Simulation summary

## Cr4MnAl (P4/mmm)
r²SCAN results
electrons per atom (filled shells, Cr 3d): 5.1
band centre from the Fermi level (filled shells, Cr 3d): -2.67 eV
electrons per atom (filled shells, Mn 3d): 5.5
band centre from the Fermi level (filled shells, Mn 3d): -3.59 eV
electrons per atom (filled shells, Al 3p): 2.4
band centre from the Fermi level (filled shells, Al 3p): -3.73 eV